DFT results

Calculations on a neutral Rh atom interacting with a neutral Tl atom in vacuum (lowest-energy electronic solution found, head-on encounter, energy as E$_{CM}$) with scalar-relativistic MP2 (remark: not checked against measurements; lacks spin-orbit coupling, which matters here; far from CCSD(T), as second order isn't enough) yield a distance of closest approach (at 1 eV) of 1.922 Å, a distance of closest approach (at 3 eV) of 1.859 Å and a distance of closest approach (at 10 eV) of 1.715 Å. With r2SCAN meta-GGA, we obtain for Si substituting for Ir at the (111) coherent twin boundary in Ir (iridium) (Fm$\bar{3}$m, no. 225) (remark: not checked against measurements) a segregation energy (on the site nearest the fault plane, negative if bound) of -0.093 eV and a segregation energy (on the lowest site near the fault, negative if bound) of -0.118 eV. Calculations on hydrogen interstitial near the heterointerface of an amorphous Al$_2$O$_3$ film on amorphous SiO$_2$ (d = 5.1 Å from interface 1 into a-SiO$_2$, bonding: 1 O (q = +1), 1 Si (q = -1)) with HSE06 hybrid DFT (remark: one site in one model) yield a net spin moment (charge state 0) of 1 μB, an intrinsic atomic orbital (IAO) charge of the H atom (charge state 0) of 0.01 e and a largest Hirshfeld spin of one atom, on H (charge state 0) of 0.90 μB. Calculations on a Ru atom (in C9H9O3Ru; bonded to 7 C) of the adsorbed product of the step Ru(dmbd)(CO)3 → C9H9O3Ru* + H* (Ru(dmbd)(CO)3 dissociates at a C-H bond of one of the diene's methyls; dmbd = 2,3-dimethylbutadiene) on Ru(0001) slab with an ordered (2×2) overlayer of O adatoms in threefold hcp positions (¼ monolayer) (surface coverage 0.99 nm⁻²) with r2SCAN+rVV10 (remark: the product may have lower forms) yield a shortest bond length Ru-C of 1.89 Å, a longest bond length Ru-C of 2.37 Å and a height above the adsorbate-free surface's top heavy atom of 1.4 Å. With r2SCAN+rVV10, we obtain for MoF6 adsorbed on bare Cu(111) (coverage 1.14 per nm², intact) a net Bader charge on the adsorbate of -0.95 e, a work function change on adsorption of 0.99 eV and a magnitude of the adsorbate's Hirshfeld spin moment of 1.07 μB. With DFT-LDA, we obtain for wurtzite GaN doped with 4.17% Y on the cation sites (fully relaxed, one Ga$_{46}$Y$_2$N$_{48}$ SQS, uniform switching through the layered hexagonal (P6_3/mmc) structure) a spontaneous polarization (half the charge switched along c) of 133.6 μC/cm². With r2SCAN meta-GGA, we obtain for an In atom (bonded to 5 O and 1 H; to 6 O without the defect; 2.18 Å from the defect) at interstitial H (charge -1; as H on metal; nearest metals In at 1.8 Å, In at 2.0 Å, In at 2.2 Å, In at 3.0 Å and In at 3.4 Å) in non-crystalline In$_2$O$_3$ (remark: not checked against measurements; a learned potential made the glass; usually not the lowest form at this charge; includes a lasting rearrangement of the glass; without the cell's charged background, about 0.2 eV higher per unit of positive charge; with the core hole its sign may differ) an initial-state In 1s binding-energy shift (relative to its element's mean in the defect-free film) of -0.06 eV and an initial-state In 1s binding-energy shift (relative to the same atom without the defect) of 0.06 eV. With ωB97X-D3(BJ), we obtain for gaseous Hf(NH2)2⁻ (doublet, anion of: diamidohafnium) (remark: more diffuse functions might bind the anion more) a zero-point energy of 1.247 eV, a lowest harmonic wavenumber of 94 cm-1 and a highest harmonic wavenumber of 3648 cm-1. With PBE0-D3(BJ)/SMD//B3LYP-D4, we obtain for aqueous Si-H hydrolysis of the SiGe model cluster Si(GeH$_3$)$_2$(SiH$_3$)-H by H2O (associative route in pure H₂O, 3 explicit waters in addition to the reactants) (remark: this method missed its lab check; the change with temperature is unreliable) a log10 of the Eyring rate per bond in s⁻¹ (80 °C, in pure water) of -7.6 and a log10 of the Eyring rate per bond in s⁻¹ (160 °C, in pure water) of -5.4. Calculations on MeOH adsorbed on α-cristobalite SiO2(101) with 4.9 F per nm² (coverage 0.61 per nm², intact) with rev-vdW-DF2//r2SCAN+rVV10 (remark: not checked against measurements) yield an adsorption energy (negative if bound) of -0.35 eV. With r2SCAN meta-GGA, we obtain for Pca2₁ Hf$_{0.5}$Zr$_{0.5}$O$_2$ with 6.25% Sn on the cation sites (zero stress, one Hf$_{15}$Zr$_{15}$Sn$_2$O$_{64}$ SQS supercell, best unconstrained minimum-energy path found for switching 32 f.u.) (remark: not checked against measurements) a switching barrier of 61.6 meV per formula unit. Calculations on the gas-phase dissociation S(OH)(OEt) → S(OEt) + OH with B2GP-PLYP-D3(BJ)//ωB97X-D3(BJ) (remark: not checked against measurements) yield a bond dissociation energy at 0 K of 3.01 eV. With r2SCAN meta-GGA, we obtain for a Ga atom (bonded to 6 O at 1.91 to 2.10 Å) in non-crystalline Ga$_2$O$_3$ (pristine structure from quench run 1) (remark: such values missed their lab check; a learned potential made the glass) a quadrupole coupling C_Q of ⁷¹Ga of 7.4 MHz and a field-gradient asymmetry η of 0.38. Calculations on the gas-phase ligand exchange Ni(tmeda)Cl2 + SiH2Cl2 → NiH(tmeda)Cl + SiHCl3 (tmeda: tetramethylethylenediamine) with PBE0-D3(BJ)//ωB97X-D3(BJ) (remark: not checked against measurements; a ground state's spin is unsure) yield a reaction enthalpy at 298 K of 75.3 kJ/mol. Calculations on an O atom (bonded to 1 In and 2 Ga; 3.64 Å from the defect) at interstitial H (charge -1; as a hydroxyl; nearest metals Ga at 2.3 Å, Zn at 2.3 Å, In at 2.6 Å, Ga at 2.8 Å and Ga at 3.0 Å) in amorphous In-Ga-Zn oxide (In:Ga:Zn = 1:2:1) with LAK on r2SCAN geometries (remark: such values missed their lab check; a learned potential made the glass; it may ionize in a larger cell; metals trap two of the electrons, and in HSE06 such forms are almost never as stable as charge +1) yield a quadrupole coupling C_Q of ¹⁷O of 3.53 MHz. With r2SCAN+rVV10 with HSE06 band edges, we obtain for a W interstitial defect (W$_{\mathrm{i}}$) in 1T-hafnium disulfide (P$\bar{3}$m1, no. 164) (remark: a lower state may be missing; not converged with the cell's size; spin-orbit coupling matters here, and is left out; less sure for a partly filled d or f shell; a charge may not be stable) a transition level above valence band (+4/+3) of 0.19 eV and a transition level below conduction band (+4/+3) of 1.67 eV. Calculations on an O atom (of a hydroxyl; neighbours Ga at 2.04 Å (which has 5 O), In at 2.26 Å (5 O), In at 2.42 Å (6 O); H at 0.976 Å; 0.98 Å from the defect) at interstitial H (charge +1; as a hydroxyl; nearest metals Ga at 2.5 Å, In at 2.8 Å, In at 2.9 Å, In at 3.0 Å and In at 3.0 Å) in low-density a-InGaZnO$_4$ (ρ = 4.75 g/cm³) with LAK on r2SCAN geometries (remark: such values missed their lab check; a learned potential made the glass; includes a lasting rearrangement of the glass) yield a quadrupole coupling C_Q of ¹⁷O of -5.61 MHz and a field-gradient asymmetry η of 0.38. With scalar-relativistic r2SCAN, we obtain for an isolated pair of neutral Mn and Xe atoms (lowest electronic state found, the interaction energy over the bare nuclei's repulsion) (remark: not checked against measurements) a screening function (0.7 Å apart) of 0.0237, a screening function (0.8 Å apart) of 0.0169, a screening function (0.9 Å apart) of 0.0123, a screening function (1 Å apart) of 0.00880, a screening function (1.1 Å apart) of 0.00632 and a screening function (1.2 Å apart) of 0.00465. Calculations on the gas-phase oxidative addition RhCp(CO) + SiH2Cl2 → RhH(SiHCl2)Cp(CO) with ωB97X-D3(BJ) yield a Si-H distance (broken bond, in the product) of 2.35 Å, a Si-H Mayer bond order (broken bond, in the product) of 0.12, a Rh-Si distance (new bond in the product) of 2.27 Å, a Rh-Si Mayer bond order (new bond in the product) of 0.92, a Rh-H distance (new bond in the product) of 1.56 Å and a Rh-H Mayer bond order (new bond in the product) of 0.79. With r2SCAN+rVV10, we obtain for the reaction SiHCl3(g) → SiHCl2* + Cl* (dissociative adsorption) at the two atoms of one dimer (bare Si and bare Si) on H-precovered Si(001)-(2×1), reaction site excepted, with one Ga atom as the nearest non-bonded top-layer neighbour of like type (H-free Ga, 2.36 nm² cell) a Si-Si distance at the transition state (a bond that the reaction forms) of 3.11 Å, a Cl-Si distance at the transition state (a bond that the reaction forms) of 2.47 Å, a Si-Cl distance at the transition state (a bond that the reaction breaks) of 2.15 Å and a lower bound on the transition state's imaginary frequency of 89 cm-1. With r2SCAN meta-GGA, we obtain for an interstitial H2 molecule in amorphous In-Ga-Zn oxide (In:Ga:Zn = 1:1:2) (Fermi level at the conduction band minimum, against H2 gas) (remark: a learned potential made the glass; not checked against measurements) a standard deviation over sites beside voids of the formation energy (charge 0, where H2 stays whole) of 0.15 eV. With r2SCAN-D4//ωB97X-D3(BJ), we obtain for the complex of Ga(CH$_3$)$_2$Cl with BCl$_2$CH$_3$ formed when Ga(CH$_3$)$_3$ and BCl$_3$ exchange ligands in the gas phase (spin multiplicity 1) (remark: not checked against measurements) an enthalpy at 298 K relative to the separated reactants of -131.1 kJ/mol. With r2SCAN meta-GGA, we obtain for a H interstitial defect (H$_{\mathrm{i}}$) in rock-salt magnesium oxide (lowest-energy state along the hop path) (remark: a rival form or path lies close; not checked against measurements) a lowest principal value of the elastic dipole (positive if it expands the crystal) (charge +1, Fermi level at the valence band top) of 1.5 eV, a middle principal value of the elastic dipole (positive if it expands the crystal) (charge +1, Fermi level at the valence band top) of 6.9 eV and a highest principal value of the elastic dipole (positive if it expands the crystal) (charge +1, Fermi level at the valence band top) of 6.9 eV. With r2SCAN+rVV10, we obtain for the etch step (*Si)3SiH + HF(g) + H2O(g) → (*Si)2SiHF + *SiH + H2O(g) (HF breaking the Si-Si back bond, with H2O as the proton's relay) on Si(111):H with one H per top Si (surface area of 1.15 nm² per cell) (remark: not checked against measurements) a co-adsorption energy of both molecules before reaction (negative if bound) of -0.68 eV, a reaction energy (from the separated reactants to the separated products) of -0.32 eV, a reaction energy (from the separated reactants to the adsorbed products, before desorption) of -0.52 eV and a desorption energy of the gaseous product of 0.20 eV. Calculations on a neutral Ta atom interacting with a neutral Tl atom in vacuum (lowest electronic state found, classical scattering, repulsive part of the potential, vs. center-of-mass energy) with scalar-relativistic r2SCAN (remark: not checked against measurements) yield a momentum-transfer cross section (at 100 eV) of 5.84 Å², a momentum-transfer cross section (at 300 eV) of 3.81 Å², a momentum-transfer cross section (at 1000 eV) of 2.26 Å² and a momentum-transfer cross section (at 3000 eV) of 1.32 Å². With RPBE//rev-vdW-DF2, we obtain for atomic H adsorbed on Si-terminated tetragonal MoSi2(112) precovered with 16.9 F per nm² (1.24 nm² cell) (remark: the same calculation in rev-vdW-DF2 missed its lab check on clean surfaces; the surface itself rearranges; may include a further rebuilding of the surface) a formation energy (against H2(g)) of 0.05 eV and a change in adsorption energy from the clean surface (positive if weaker) of 0.52 eV. Calculations on rhombohedral InGaZnO$_4$ (R3m) with Sb substituting for 11.1% of the Ga (1.4×10²¹ dopants per cm³) (crystalline, Ga and Zn in distinct layers, ordered neutral dopants, lattice constants fixed at pristine r2SCAN values, SOC neglected) with HSE06 on r2SCAN geometries (remark: not checked against measurements) yield a mean energy of the Sb p level in the conduction band (above the valence band edge) of 5.72 eV, a bottom of the Sb p level in the conduction band (above the valence band edge) of 5.56 eV, a top of the Sb p level in the conduction band (above the valence band edge) of 5.79 eV, a filling of the Sb p level in the conduction band of 0.0 % and a share on Sb of the Sb p level in the conduction band of 36 %. Calculations on the Al–H bond cleavage AlH* → Al* + H* on the Al/Co-terminated (110) face of CoAl with rev-vdW-DF2 yield a Al-H distance in the transition state (breaking bond) of 2.10 Å, a magnitude of the transition state's imaginary frequency (rigid slab) of 229 cm-1, a net Bader charge on the adsorbate in the transition state of 0.58 e and a zero-point correction to the forward barrier of -0.05 eV. Calculations on the SiO$_2$/Si(001) system (interface ID: 2) with HISS (remark: one small model of the interface; the same calculation in HSE06 missed its lab check) yield a valence band offset (VBM of Si less that of amorphous SiO2) of 4.38 eV and a conduction band offset (CBM of amorphous SiO2 less that of Si) of 2.76 eV. Calculations on a 6-atom Cu cluster on TiN(111), with a full layer of O in the places of the next N (lowest heaped or upright form) with r2SCAN+rVV10 (remark: an idealized termination) yield a shortest Cu-Cu distance within the cluster of 2.25 Å, a shortest distance to a surface O atom of 1.85 Å, a net Bader charge on the cluster of 1.42 e, a net Hirshfeld spin moment on the cluster of 0.0 μB and an adhesion energy against the free cluster frozen in this shape (positive if bound) of 4.63 eV. With rev-vdW-DF2 with HSE06 band edges, we obtain for Sc substituting for Al (ScAl) in zinc-blende aluminum arsenide (F$\bar{4}$3m, no. 216) (atoms exchanged with reservoirs of the pure elements) (remark: not checked against measurements) a formation energy with Fermi level in mid gap of -0.20 eV and a most stable charge with Fermi level in mid gap of 0.00 e. Calculations on Zn substituting for one Si atom at a depth of 0.6 Å in Co/Si-terminated CoSi(100) with rev-vdW-DF2 (remark: this method missed its lab check on pure metals) yield a segregation energy (from the like site 4.4 Å deep, negative if this site is favored) of -0.17 eV.